{"formula": "InGaS3", "sg": "R32", "xc": "SevenNet-l3i5 (machine-learned potential)", "second-order elastic constant C44 [GPa]": 10.29}
{"formula": "Co2NiCu2", "sg": "P3m1", "xc": "PET-OMat-S (machine-learned potential)", "second-order elastic constant C44 [GPa]": 52.91}
{"formula": "FePtNi2", "sg": "P-6m2", "xc": "EAM (force field)", "second-order elastic constant C44 [GPa]": 53.50, "VRH Poisson's ratio": 0.359, "longitudinal sound velocity vl (polycrystalline) [km s⁻¹]": 4.208, "transverse wave speed cT in a polycrystalline solid [km s⁻¹]": 1.971, "Debye temperature from elastic wave velocities [K]": 289.9}
{"formula": "NaLiHfWO6", "sg": "R3", "xc": "PET-OMat-S (machine-learned potential)", "second-order elastic constant C44 [GPa]": 86.48, "max. Γ phonon freq. (computed cell) [cm⁻¹]": 887.5, "alloy formation enthalpy from the R3 parent compounds Li2HfWO6 and Na2HfWO6 [meV per atom]": 22.34, "VRH Poisson's ratio": 0.213, "longitudinal sound velocity vl (polycrystalline) [km s⁻¹]": 5.591, "transverse wave speed cT in a polycrystalline solid [km s⁻¹]": 3.378}
{"formula": "LiAgTaNbO6", "sg": "R3", "xc": "r²SCAN", "second-order elastic constant C44 [GPa]": 39.88, "max. Γ phonon freq. (computed cell) [cm⁻¹]": 904.3, "alloy formation enthalpy from the R3 parent compounds Li2TaNbO6 and Ag2TaNbO6 [meV per atom]": 24.96, "VRH Poisson's ratio": 0.299, "longitudinal sound velocity vl (polycrystalline) [km s⁻¹]": 5.201, "transverse wave speed cT in a polycrystalline solid [km s⁻¹]": 2.783}
{"formula": "CaBe2CS", "sg": "P3m1", "xc": "PET-OMat-S (machine-learned potential)", "second-order elastic constant C44 [GPa]": 61.22}
{"formula": "AuAg9In2", "sg": "P4/mmm", "xc": "SevenNet-l3i5 (machine-learned potential)", "second-order elastic constant C44 [GPa]": 11.73, "VRH Poisson's ratio": 0.435}
{"formula": "MgZrO3", "sg": "R-3", "xc": "MACE-MPA-0 (machine-learned potential)", "second-order elastic constant C44 [GPa]": 63.76, "VRH Poisson's ratio": 0.288, "longitudinal sound velocity vl (polycrystalline) [km s⁻¹]": 7.170, "transverse wave speed cT in a polycrystalline solid [km s⁻¹]": 3.911, "Debye temperature from elastic wave velocities [K]": 566.1}
{"formula": "PbCdTe2", "sg": "R-3m", "xc": "PET-OMat-S (machine-learned potential)", "second-order elastic constant C44 [GPa]": 16.49}
{"formula": "Cd2HgZn2S5", "sg": "R3m", "xc": "PET-MAD-S 1.6 (machine-learned potential)", "second-order elastic constant C44 [GPa]": 16.77, "VRH Poisson's ratio": 0.357, "longitudinal sound velocity vl (polycrystalline) [km s⁻¹]": 4.165, "transverse wave speed cT in a polycrystalline solid [km s⁻¹]": 1.965, "Debye temperature from elastic wave velocities [K]": 231.2}
{"formula": "Y2ClF", "sg": "R3m", "xc": "PET-MAD-S 1.6 (machine-learned potential)", "second-order elastic constant C44 [GPa]": 23.14, "VRH Poisson's ratio": 0.288, "longitudinal sound velocity vl (polycrystalline) [km s⁻¹]": 4.663, "transverse wave speed cT in a polycrystalline solid [km s⁻¹]": 2.546, "Debye temperature from elastic wave velocities [K]": 294.0}
{"formula": "Ni9Al2Ge", "sg": "P-3m1", "xc": "SevenNet-l3i5 (machine-learned potential)", "second-order elastic constant C44 [GPa]": 66.44, "VRH Poisson's ratio": 0.329, "longitudinal sound velocity vl (polycrystalline) [km s⁻¹]": 6.093, "transverse wave speed cT in a polycrystalline solid [km s⁻¹]": 3.077, "Debye temperature from elastic wave velocities [K]": 457.9}